We ran GGA-PBEsol on tetragonal SrMg6Al2 (P4/mmm) and found that its average volume per atom is 24 Å^3/atom. When a neutral vacant Fe site (Va_Fe) in monoclinic LiMgFeO3 (C2) (36-atom simulation cell) is calculated with GGA-PBEsol, the total magnetization of the cell is 0.000 Bohr magnetons and the largest on-site spin moment is 3.659 Bohr magnetons. When the tetragonal Pt5Ni4Cu (110) surface (P4/mmm) (t_film = 3.8 Å) is calculated with HSE, the workfunction is 5.1 eV. When the (110) surface of M-type GdTaO4 (C2/c) (4.8 Å film) is calculated with HSE, the conduction band minimum below the vacuum level is 1.2 eV.